When sodium silver gold telluride (Na2AgAuTe2) in Pmmn is calculated with r²SCAN+SOC (remark: doubtful: it includes the strain energy of another functional's geometry), the energy relative to the P-6m2 order is 3.080 meV/atom.
When Sc3CdIr4Rh4Al4 in P-43m is calculated with optB88-vdW (remark: doubtful), the density of states within about 0.4 eV of the Fermi level is 0.224 states/eV per atom.